Simulation summary

Formula & Symmetry & Theory & Remark & Mean electron mass [m_e] \\
\hline
Al5Ga3N4P4 & P1 & GGA-PBEsol & doubtful: it relaxed to a cell whose proportions differ from the given one's by over 8% & 0.45 \\
Al2SiS & I-42d & GGA-PBEsol & - & 0.33 \\
CsIBrF & I4/mmm & PBEsol+D3(BJ) & - & 0.38 \\
potassium technetium oxide (KTcO3) & P21/m & HISS & - & 1.88 \\
BaSr5S2Te2Se2 & Pm & GLLB-SC & doubtful & 0.41 \\
In2Al2P3Sb & Cm & GGA-PBEsol & - & 0.13 \\
YScVAsO8 & I-4m2 & r²SCAN & - & 2.31 \\
cesium zinc arsenide (CsZnAs) & C2/m & TM & doubtful & 0.22 \\
Ca2Pb3As3O12Br & P63/m & GGA-PBEsol & - & 0.97 \\
zirconium titanium palladium antimonide (Zr2TiPd4Sb4) & I-42m & GGA-PBEsol & - & 0.35 \\
CoTeBr & R3m & LDA+U & - & 0.61 \\
scandium aluminum vanadium oxide (ScAlV2O8) & I-4m2 & TM & - & 1.40 \\